Simulation summary

According to MS0, TiCoAl2 (space group Cmmm) has a cell volume per atom of 13.6 Å^3/atom.
According to r2SCAN meta-GGA, ZrZn2Ga (space group P4/mmm) has a cell volume per atom of 16.4 Å^3/atom.
At the DFT (PBEsol) level, SrCaBiSbO6 (space group R3) shows a mean clamped-ion dielectric constant of 5.074, a directionally averaged long-wavelength refractive index of 2.252 and a signed birefringence (nε − nω) of -0.111.
At the DFT (PBEsol) level, WMoRu4Cu2 (space group Amm2) shows a cell volume per atom of 13.3 Å^3/atom.
According to DFT-LDA, gamma′-trinickel aluminide (space group No. 221) (+2% uniaxial strain along [001]) has a softest optical mode frequency at q = 0 (negative if unstable) of 214.2 cm⁻¹.
According to HSE03, AlB2P3 (space group P3m1) (at 7.5 GPa) has a calculated E_gap of 0.00 eV.
According to evGW0@PBEsol, monoclinic RbCN (space group Cc) has a calculated E_gap of 9.37 eV.
According to HSE06 hybrid DFT, CsAsN2 (space group No. 227) has a calculated direct band gap of 1.529 eV.
At the r2SCAN+D3(BJ) level, AcAgOSe (space group P4/nmm) shows an electron band mass of 0.23 m0.
At the r2SCAN meta-GGA level, CaMgAu2Ga (space group I-4m2) shows a mean density of states in a window of roughly ±0.2 eV centred on EF of 0.456 states/eV per atom, a direction-averaged ωp of 5.886 eV, a basal-plane Drude plasma energy ħω_p of 6.002 eV, a c-axis Drude plasma frequency of 5.647 eV, an orientation-averaged ρλ product of 11.62 10⁻¹⁶ Ω m² and a basal-plane resistivity scaling figure of merit (ρ0λ) of 10.76 10⁻¹⁶ Ω m².
According to DFT (PBEsol), NaBa2CsCl6 (space group R3) has a cell volume per atom of 35.6 Å^3/atom.
At the PET-OMat-S (machine-learned potential) level, LaNi4Sn (space group No. 65) shows an arithmetic mean of the Voigt and Reuss shear moduli of 50.25 GPa, a VRH-averaged elastic modulus E of 132.3 GPa, a polycrystalline Poisson's ratio ν (Hill average) of 0.317, a longitudinal wave speed cL in a polycrystal of 4.698 km s⁻¹, a transverse sound velocity vt of the polycrystalline aggregate of 2.434 km s⁻¹ and a Debye temperature ΘD from the average sound velocity of 321.4 K.